Simulation summary

HSE06 (partly with r2SCAN force constants) + T-matrix and Boltzmann transport predicts that a substitutional Cu impurity at the Si site in 3C-silicon carbide (F4̄3m) (1 × 10^20 defects per cm^3, each with charge -1 and 2 unpaired electrons, no phonon scattering by free carriers) (remark: the same calculation in r2SCAN missed its lab check on dopants that give free carriers; the defect's scattering is probably a little low; leaves out scattering by the defect's spin or reorientation; may not be converged in the phonon mesh; rough, as its electronic state depends on the k-points) has a lattice thermal conductivity at 300 K (with only the defect's force-constant change) of 155 W/(m K).